Simulation summary

Formula	Space group	Case	Theory	Remark	Result
otherwise H-covered Si(001)-2×1, with its top layer of Ge	-	reaction SiHCl* → Si* + HCl(g) (elimination from an adsorbed fragment; the group's Cl leaves with one of its own H atoms) bridging the two atoms of one dimer (Ge and Ge), 2.36 nm² cell	r²SCAN+rVV10	not checked against measurements	reaction energy to the separated products 2.43 eV; ΔE_r to the adsorbed product state, prior to desorption 2.33 eV; product desorption energy 0.11 eV
bare Ru(0001) versus methylated amorphous SiO2 (a model of SiOCH), with 2.8 Si-CH3 and 1.4 OH per nm²	-	initial uptake of tricarbonyl(trimethylenemethane)ruthenium after the inhibitor 1,3-dimethylimidazol-2-ylidene (100 Pa; a full layer wherever it stays), precursor partial pressure 10 Pa	transition-state theory on optB88-vdW//r²SCAN+rVV10 (no better than guessing on published processes)	r2SCAN+rVV10 missed its lab check on sticking probabilities; first steps on ideal surfaces, not a film's selectivity; one patch of a glass that a learned potential made; the limits are for a further step that takes 1 s or no time; the slab may have a lower form; this approach missed its lab check on selectivity; uptake on Ru(0001) may be too low; uptake on SiOCH may be too low	lower limit of log10 of the uptake-rate ratio Ru(0001)/SiOCH at 150 °C -41.1; lower limit of log10 of the uptake-rate ratio Ru(0001)/SiOCH at 250 °C -33.5; lower limit of log10 of the uptake-rate ratio Ru(0001)/SiOCH at 350 °C -28.2; log10(uptake rate on Ru(0001) / uptake rate on SiOCH) at 150 °C, upper limit -37.9; log10(uptake rate on Ru(0001) / uptake rate on SiOCH) at 250 °C, upper limit -31.9; log10(uptake rate on Ru(0001) / uptake rate on SiOCH) at 350 °C, upper limit -24.7
amorphous In-Ga-Zn oxide (In:Ga:Zn = 4:2:3)	-	O atom (bonded to 4 In at 2.17 to 2.35 Å), defect-free, quenched sample 2	LAK on r²SCAN geometries	such values missed their lab check; a learned potential made the glass; the sign means little, as η is near 1	¹⁷O NMR quadrupolar coupling parameter C_Q 2.66 MHz
gaseous InCl(NH3)⁺	-	doublet, cation of: amminechloroindium	ωB97X-D3(BJ)	-	internuclear separation R(In–Cl) 2.287 Å; internuclear separation R(In–N) 2.302 Å; angle between the In–Cl and In–N bonds 102 deg
gas-phase reaction BCl2(NEtMe) → BCl2(NHMe) + C2H4	-	-	PBE0-D3(BJ)	not checked against measurements	one-step activation enthalpy at 298 K 336.0 kJ mol⁻¹; molar entropy of activation for one step at 298 K and 1 bar 12 J/(mol K)
slab of Si(111) whose top-layer atoms are each capped with one H	-	etch step (*Si)GeBr3 + HF(g) + H2O(g) → *SiH + GeBr3F(g) + H2O(g) (HF breaking the last Ge-Si back bond, with H2O as the proton's relay), supercell cross-section 1.15 nm²	transition-state theory on rev-vdW-DF2//r²SCAN+rVV10	r2SCAN+rVV10 missed its lab check on barriers	log₁₀ of the surface reaction rate constant k (s⁻¹) from the adsorbed state at 25 °C -30.8; log₁₀ of the surface reaction rate constant k (s⁻¹) from the adsorbed state at 250 °C -13.0; log₁₀ of the surface reaction rate constant k (s⁻¹) from the adsorbed state at 600 °C -3.5
anatase cell of 16 TiO2 units in which barium replaces 1 of the titanium atoms and 1 oxygen atom is missing	-	lowest-energy configuration found, relaxed to zero stress, space group P1, parent anatase axes with a ≤ b, single domain at 0 K and constant strain	r²SCAN+rVV10 with PBEsol's Born charges and ε∞	this method missed its lab check; the anatase cell is partly reconstructed; functionals disagree on whether it's polar; the cell is polar, so this may be a frozen ferroelectric's response	average static dielectric constant 50.4; static dielectric constant along a 74.2; static relative permittivity along the b axis 50.3; ε_c(0) 26.6
neon–sodium neutral-atom pair in isolation	-	for the lowest-energy unrestricted determinant found	scalar-relativistic r²SCAN	-	net number of unpaired electrons at 0.35 Å 3; net number of unpaired electrons at 0.4 Å 3; net number of unpaired electrons at 0.45 Å 3; net number of unpaired electrons at 0.5 Å 3; net number of unpaired electrons at 0.6 Å 1; net number of unpaired electrons at 0.7 Å 1
MoF6 on O-terminated TiN(111), with a full O layer occupying the next N layer's sites	-	undissociated, 1.08 molecules/nm²	r²SCAN+rVV10	an idealized termination; a bond of the surface opens	slab deformation energy 2.78 eV; adsorbate deformation energy 1.57 eV; interaction energy between the deformed adsorbate and the deformed surface -6.00 eV; non-local dispersion part of the adsorption energy -0.20 eV
tetragonal Ta4N3	I4/mmm	W at the Ta position, ordered alloy, most stable of the symmetry-inequivalent sites	RPBE on r²SCAN geometries	not checked against measurements	W impurity formation energy, referenced to bulk W and bulk Ta 1.37 eV
wurtzite Al0.75Sc0.25N with Zr on 18.8% of the cation sites and compensating vacancies on 6.25% of the cation sites	-	stress-free, one quasi-random Al24Sc12Zr9N48 cell, single domain	HSE	the same calculation in r2SCAN+rVV10 missed its lab check	d33 piezoelectric coefficient 45.8 pm/V; d31 piezoelectric coefficient -15.7 pm/V; d15 piezoelectric coefficient -0.6 pm/V; film piezoelectric modulus d33,f under substrate clamping, along c 21.43 pm/V
c-C5H5(a) + O(a) → c-[CCHCHCHCH](a) + OH(a) on Ni(111)	-	-	r²SCAN+rVV10//rev-vdW-DF2	not checked against measurements	energy change of the surface reaction, each species adsorbed on its own 0.72 eV
amorphous In-Zn oxide (In:Zn = 1:1)	-	O atom (bonded to 3 In and 1 Zn; 3.93 Å from the defect) at an O vacancy holding two H (charge 0; as two H on metals; the missing O was bonded to 4 In; nearest metals In at 2.1 Å, In at 2.2 Å, In at 2.2 Å, In at 2.3 Å and Zn at 3.5 Å)	HSE06 on r²SCAN geometries	such values missed their lab check; a learned potential made the glass	¹⁷O NMR quadrupolar coupling parameter C_Q 1.64 MHz
amorphous ternary oxide containing indium and gallium in a mole ratio of 1 to 1	-	O atom (bonded to 2 In and 1 Ga; 2.71 Å from the defect) at an O vacancy holding one H (charge +1; as H on metal; the missing O was bonded to 1 In and 2 Ga; nearest metals Ga at 1.8 Å, Ga at 2.2 Å, In at 2.5 Å, Ga at 2.8 Å and In at 3.6 Å)	LAK on r²SCAN geometries	such values missed their lab check; a learned potential made the glass	¹⁷O NMR quadrupolar coupling parameter C_Q 4.93 MHz
substitutional Sn on an In site with added H near the amorphous Al2O3/amorphous In3GaZn2O8 interface	-	depth in a-Al2O3 = 0.0 Å, relative to interface 1	HSE	one site in one model; not checked against measurements	passivation reaction energy referenced to H2 molecules, with the Fermi level at mid-gap of amorphous In3GaZn2O8 (negative = exothermic) -1.76 eV
amorphous ternary oxide containing indium and gallium in a mole ratio of 3 to 1	-	O atom (of a hydroxyl; neighbours In at 2.18 Å (which has 6 O), In at 2.23 Å (6 O), In at 2.30 Å (5 O); H at 0.994 Å; 0.99 Å from the defect) at interstitial H (charge -1; as a hydroxyl; nearest metals In at 2.7 Å, In at 2.7 Å, In at 2.7 Å, In at 2.8 Å and In at 2.9 Å)	r²SCAN ΔSCF	a learned potential made the glass; it may ionize in a larger cell; metals trap two of the electrons, and in HSE06 such forms are almost never as stable as charge +1; without the cell's charged background, about 0.2 eV higher per unit of positive charge	O 1s chemical shift in binding energy, referenced to the average of all O sites in the defect-free film 0.86 eV
MFM capacitor at 0 V (ferroelectric: tetragonal P4mm BaTiO3 (001), both electrodes: Ag (001))	-	17 cation planes thick, ending in BaO, fcc Ag strained to fit the film, abrupt single-domain model	HSE06 band edges on the r²SCAN+rVV10 line-up	this method missed its lab check; sensitive to the k-mesh	electron barrier height for polarization directed away from the interface 1.64 eV; conduction-band offset from the electrode Fermi level (P toward the interface) 0.88 eV; hole SBH at the interface on the tail side of the polarization vector 1.67 eV; Φ_p (P pointing toward the interface) 2.43 eV
Ir(111)-(2×2) with 0.25 ML of O in fcc sites	-	Mg atom (bonded to 6 C, and to O and Ir of the surface) of intact adsorbed MgCp2, θ = 0.98 nm⁻²	RPBE ΔSCF on r²SCAN+rVV10 geometries	its lab check passed, but had no case like this; partly dissociated, with a bond stretched by over 18%; its calibration, in a metal, may not carry over	E_B(Mg 2p3/2) (E_F = 0, calibrated to one experimental line) 50.68 eV
reaction Al(CH3)3* → Al(CH3)2* + CH3* on Al/Ni-terminated NiAl(110) precovered with 7.5 Cl per nm²	-	cell cross-section 0.94 nm^2	harmonic transition-state theory on RPBE//rev-vdW-DF2	the reactant is unbound in this method, so this means little	log10 k_fwd (s⁻¹) at 200 °C -3.9; log10 k_fwd (s⁻¹) at 300 °C -1.5; log10 k_fwd (s⁻¹) at 400 °C 0.3
alpha-cristobalite SiO2 (101) surface carrying 4.9 × 10¹⁴ single silanols/cm²	-	band of the Hf-O stretch of O bonded to C and Hf (2 modes per cell) at the reacting site after the step O-H* + Hf(OMe)4 → O-Hf(OMe)3* + MeOH, supercell cross-section 1.6 nm²	rev-vdW-DF2	the product may have lower forms	mean bond distance of the stretching bonds 1.963 Å
SiH2* on the Ni-terminated δ-Ni2Si(100) surface (axes b < a < c)	-	-	RPBE//rev-vdW-DF2	the same calculation in rev-vdW-DF2 missed its lab check	formation energy ΔE_f with respect to gaseous SiH4 and H2 -0.76 eV
W on Zr's site in amorphous Zr41Si11N48	-	mean over sites	PBEsol on r²SCAN geometries	not checked against measurements; a learned potential made the glass; some hops don't start from their lowest state; sites were chosen for an easy hop of the host's atom	energy barrier for hopping into an adjacent Zr vacancy 2.08 eV
Hf0.5Zr0.5O2:Ge (Pca2₁, Ge on 6.25% of cation sites)	-	ε = 0% (biaxial), (111) film, Hf15Zr15Ge2O64 SQS supercell, uniform P reversal along the tetragonal-mediated path	DFT-LDA	not checked against measurements	ΔE_sw (switching barrier) 32.5 meV per formula unit; ΔE between final and initial polarization states, E_final − E_initial, with dopants kept on their original sites 9.3 meV per formula unit; P_s = ΔP/2 along the c axis 49.2 μC/cm2
hydroxylated In2O3 (bixbyite) (111), 3.4 bridging OH/nm^2	-	reaction O-GaMe2* + H2O → O-GaMe(OH)* + CH4 (co-reactant's ligand exchange; following O-H* + GaMe3 → O-GaMe2* + CH4; the grafted Ga is bonded to one O and one OH of the surface), periodic surface cell, 1.78 nm²	transition-state theory on r²SCAN+rVV10	this method missed its lab check on barriers; the barrier may be largely the molecule's release from another site	log10 r (r in s⁻¹ per free site), from the gas phase at 1 Torr and 200 °C -1.0; log10 r (r in s⁻¹ per free site), from the gas phase at 1 Torr and 300 °C -0.4; log10 r (r in s⁻¹ per free site), from the gas phase at 1 Torr and 400 °C 0.1; log10 k (s⁻¹) for barrier crossing from the adsorbed state, 100 °C -4.9; log10 k (s⁻¹) for barrier crossing from the adsorbed state, 200 °C -0.9; log10 k (s⁻¹) for barrier crossing from the adsorbed state, 300 °C 1.6
bcc Mo(110) / P-3m1 Pt2Al3(11-20) junction	-	from bottom to top, interface supercell of 11:2 surface cells, strain no more than 0.6%, close-packed rows 9° off those of the crystal before	GGA-PBEsol	the same calculation in r2SCAN missed its lab check; an idealized interface	W_adh, Pt2Al3 on Mo 3.39 J m⁻²
the reaction Mo(C6H6)2(g) + 4 Si2Cl6(g) → MoSi2(s) + 2 C6H6(g) + 6 SiCl4(g)	-	-	optB88-vdW//rev-vdW-DF2	this method missed its lab check, putting depositions too far uphill	ΔE_elec of reaction -2.87 eV; reaction free energy at 200 °C with each gas at 1 bar -4.66 eV; reaction free energy at 300 °C with each gas at 1 bar -5.00 eV; reaction free energy at 400 °C with each gas at 1 bar -5.33 eV
HfZrO4	P-1	interstitial Ti, an ordered alloy	HSE	-	closest titanium–oxygen distance, charge state +4 1.81 Å; closest titanium–oxygen distance, charge state +3 1.89 Å; closest titanium–oxygen distance, charge state +2 1.92 Å; closest titanium–oxygen distance, charge state +1 2.01 Å; closest titanium–oxygen distance, charge state 0 2.03 Å
H interstitial in an electrode/dielectric/electrode stack of amorphous HfO2 between Ti3AlC(001)	-	at interface 1, 0.9 Å away from the last atomic plane of the electrode, 7.2×10¹³ cm⁻²	GGA-PBEsol	one site in one model	ΔN_Bader of the electrode due to the defect (positive for electrons gained) -0.65; Bader charge of the H atom -0.77 e
3C-SiC	-	Ge interstitial, lowest-energy state along the hop path	r²SCAN	a rival form or path lies close; not checked against measurements	algebraically smallest eigenvalue of P_ij, the elastic dipole tensor, in the 0 charge state (positive if the crystal expands) 17.9 eV; intermediate eigenvalue of the elastic dipole tensor in charge state 0 (positive for lattice expansion) 35.8 eV; P_1 in the 0 charge state (elastic dipole principal values ordered P_1 ≥ P_2 ≥ P_3, positive for dilatation of the crystal) 49.0 eV
C on O's site with added H near the interface of amorphous SiO2 on amorphous InGaZnO4 (model 2)	-	depth in a-SiO2 = 1.7 Å, relative to interface 1	HSE	one site in one model; not checked against measurements	binding energy of H relative to interstitial H at 5.0 Å into the amorphous SiO2, positive for bound, E_F at the a-InGaZnO4 midgap 0.38 eV; H binding energy relative to interstitial H 5.0 Å into a-SiO2, positive if bound, E_F at the CBM of a-InGaZnO4 2.20 eV
Hf0.5Zr0.5O2:Ho (Pca2₁, 6.25% cation-site substitution, 1.56% of O sites vacant for charge balance)	-	σ = 0, Hf15Zr15Ho2O63 SQS (one configuration), monodomain, direction 1 = longest axis, direction 3 = +P defined from the fluorite structure	HSE	not checked against measurements	elastic modulus C11 349 GPa; elastic modulus C22 395 GPa; elastic modulus C33 393 GPa; elastic modulus C23 129 GPa; elastic modulus C13 105 GPa; elastic modulus C12 137 GPa
oxygen vacancy in 10:1:1 amorphous In-Ga-Zn oxide (In:Ga:Zn cation ratio)	-	-	HSE06 (relaxed in HSE06) + transition-state theory with r²SCAN prefactors	a learned potential made the glass; not checked against measurements	standard deviation over samples of the activation energy of the defect's diffusivity at charge +2, 100 to 400 °C 0.10 eV